First-principles data

GGA-PBE predicts that the (010) surface of Sc2Pt3Si2 [Pbam] (13.0 Å film) has a computed band gap of 0.00 eV. As measured, undoped SiO2 (quartz, P3121) has a band gap of 9.0 eV (approximate). r²SCAN gives a neutral H interstitial in SiO2 [Fddd] (36-atom cell) (remark: doubtful: the cells may differ in a second way, such as a distortion that only some of them made, so their differences needn't come from the stated change) a computed largest gap near E_F of 5.954 eV. DFT-LDA gives monoclinic AlInAsSb [Pm] a bulk elastic modulus of 57 GPa. LAK predicts that hexagonal W3ZrHf2N6 [P-6] has an average DOS within approximately ±0.4 eV of the Fermi level of 0.095 states/eV per atom. GGA-PBEsol gives the (11-20) surface plane of trigonal AlGaNP [P3m1] (7.0 Å slab) a γ_surf of 0.46 J/m2. MACE-MPA-0 (machine-learned potential) predicts that a neutral In_{i} center in trigonal ordered In0.5Al0.5N [P3m1] (relative to the pure elements, supercell of 36 atoms) has a defect formation enthalpy ΔH_f of 7.45 eV. GGA-PBEsol gives a neutral Va_{Na} center in orthorhombic CdNaSb [Pnma] (relative to the pure elements, supercell of 24 atoms) a defect formation enthalpy ΔH_f of 1.36 eV. r²SCAN gives cubic Fe2Th [Fd-3m] an average DOS within approximately ±0.4 eV of the Fermi level of 1.107 states/eV per atom, a DOS spin polarization near E_F of -28.19 % and a largest local magnetic moment (spin contribution) of 2.539 μ_B. PBE+D3(BJ) predicts that a P_{Sb} center in rhombohedral In4Ca4SbAs3 [R3m] (1 out of 4) has a computed gap between the highest occupied and lowest unoccupied levels of 0.000 eV. rVV10 predicts that a 2D sheet of rhombohedral SnSb2Se2Te2 [R3m] (1-layer-thick film) has a computed min. direct gap of 0.550 eV. GGA-PBEsol gives the (100) surface of GdNiSi [P4/nmm] (6.0 Å film) (remark: doubtful) an average DOS within approximately ±0.2 eV of the Fermi level of 0.860 states/eV per atom and a DOS spin polarization near E_F of -5.62 %. r²SCAN predicts that orthorhombic ZnCaBaN2 [Cmcm] has a maximum phonon frequency at Γ (simulation cell) of 693.8 cm^-1. PET-OMAD-S+D3(BJ) (machine-learned potential) gives the (11-20) surface plane of rhombohedral ordered In0.2Ga0.8Sb [R3m] (6.7 Å slab) a γ_surf of 0.74 J/m2. PET-MAD-S 1.6 (machine-learned potential) predicts that tetragonal Y2MgSb2 [P4/mbm] has an atomic volume of 26.9 A^3/atom. GGA-PBE predicts that the (001) surface plane of orthorhombic cadmium metastannate (CdSnO3) [Pnma] (8.3 Å slab) has a mean distance to the closest neighbouring atom of 2.117 angstrom, a slab thickness between the outermost nuclei of 7.392 angstrom and a minimum atomic pair distance r_min of 2.001 angstrom. r²SCAN gives the (100) surface plane of tetragonal ordered Hf0.5Zr0.5S2 [I-4m2] (7.6 Å slab) an ionization potential (IP) of 5.96 eV.